First-principles data

PBEsol gives Sn substituting for In in CdInAlO4 (R3m) (under +1.5% of biaxial strain in the (0001) plane (on the ordered crystal's own axes), 1 in 4) an energy of substitution of 0.30 eV. PET-OMat-S+D3(BJ) (machine-learned potential) gives the Bi_Hf defect (site 1 of 2) in Hf3O8Zr (#25) (1 in every 6 substituted) an energy of substitution of 8.19 eV. PW91 gives the Mn_Ag defect in AgIn3 (#194) (1 in every 6 substituted) (remark: doubtful: it includes the strain energy of another functional's geometry) an energy of substitution of 0.94 eV. r²SCAN predicts that Sn substituting for Al in RuCuAl2 (P4/mmm) (1 in 16) (remark: doubtful: it includes the strain energy of another functional's geometry) has an energy of substitution of 1.60 eV.